formula, case, method, remark, result
exchange reaction SiHBr3(g) + AlH3(g) → SiH2Br2(g) + AlH2Br(g), -, PBE0-D3(BJ)//ωB97X-D3(BJ), not checked against measurements, ΔH of reaction at 298 K -75.4 kJ mol⁻¹
protonolysis reaction SiBr3OCH3(g) + CH3OH(g) → SiBr2(OCH3)2(g) + HBr(g), -, r2SCAN-D4//ωB97X-D3(BJ), -, ΔH of reaction at 298 K -36.0 kJ mol⁻¹
gas-phase ligand exchange Ti(N(CH3)2)3Cp + SiH2Cl2 → Ti(N(CH3)2)2CpCl + SiH2ClN(CH3)2, -, ωB97M-V//ωB97X-D3(BJ), not checked against measurements, ΔH of reaction at 298 K -85.9 kJ mol⁻¹; Gibbs free energy of reaction at 100 °C and 1 bar -87.4 kJ mol⁻¹; Gibbs free energy of reaction at 200 °C and 1 bar -87.7 kJ mol⁻¹; Gibbs free energy of reaction at 300 °C and 1 bar -88.1 kJ mol⁻¹; Gibbs free energy of reaction at 400 °C and 1 bar -88.5 kJ mol⁻¹
the gas-phase insertion Ru(CH3)Cp(CO)2 + SiCl2 → Ru(SiCl2CH3)Cp(CO)2, -, PW6B95-D3(BJ)//ωB97X-D3(BJ), the same calculation in ωB97M-V missed its lab check on transition metals' reaction enthalpies, ΔH of reaction at 298 K -303.6 kJ mol⁻¹
protonolysis reaction SiCl(CH3)3(g) + CH3CH2OH(g) → Si(CH3)3(OCH2CH3)(g) + HCl(g), -, PW6B95-D3(BJ)//ωB97X-D3(BJ), -, ΔH of reaction at 298 K 7.1 kJ mol⁻¹
the gas-phase oxidative addition Ir(hfac)(CO) + HCl → IrH(hfac)Cl(CO), hfac: hexafluoroacetylacetonate, PBE0-D3(BJ)//ωB97X-D3(BJ), the same calculation in ωB97M-V missed its lab check on transition metals' reaction enthalpies, ΔH of reaction at 298 K -198.2 kJ mol⁻¹
gas-phase reaction Hf(CH3O)(MeCp)2(CH3) + SiH(NH2)3 → HfH(CH3O)(MeCp)(CH3) + Si(NH2)3(cyclo[C(CH3)CHCHCHCH]), second reactant: a molecular model of a hydride on nitride; surface modeled: silicon nitride, PBE0-D3(BJ)//ωB97X-D3(BJ), not checked against measurements, ΔH of reaction at 298 K 157.4 kJ mol⁻¹
protonolysis reaction Si(OCH3)4(g) + HBr(g) → SiBr(OCH3)3(g) + CH3OH(g), -, PBE0-D3(BJ)//ωB97X-D3(BJ), -, ΔH of reaction at 298 K 9.0 kJ mol⁻¹
the gas-phase silylation SnCl2 + SiH2Cl2 → Sn(SiHCl2)Cl + HCl, -, r2SCAN-D4//ωB97X-D3(BJ), not checked against measurements, ΔH of reaction at 298 K 130.9 kJ mol⁻¹
the gas-phase protolysis In(CH3)2F + HF → In(CH3)F2 + CH4, -, ωB97M-V//ωB97X-D3(BJ), -, ΔH of reaction at 298 K -78.6 kJ mol⁻¹; Gibbs free energy of reaction at 100 °C and 1 bar -76.7 kJ mol⁻¹; Gibbs free energy of reaction at 200 °C and 1 bar -76.2 kJ mol⁻¹; Gibbs free energy of reaction at 300 °C and 1 bar -75.5 kJ mol⁻¹; Gibbs free energy of reaction at 400 °C and 1 bar -74.7 kJ mol⁻¹
the gas-phase ligand exchange SiH2(CH3)(N(CH3)2) + BH3 → SiH3N(CH3)2 + BH2CH3, -, CCSD(T)//ωB97X-D3(BJ), not checked against measurements, ΔH of reaction at 298 K -6.5 kJ mol⁻¹
gas-phase conversion of Cu(acac) to CuH(SiHCl2)(acac) by oxidative addition of SiH2Cl2, acac: acetylacetonate, PW6B95-D3(BJ)//ωB97X-D3(BJ), "the same calculation in ωB97M-V missed its lab check on transition metals' reaction enthalpies; a species has a lower, rearranged form; a species is a high-lying triplet, not what would really form", ΔH of reaction at 298 K 172.4 kJ mol⁻¹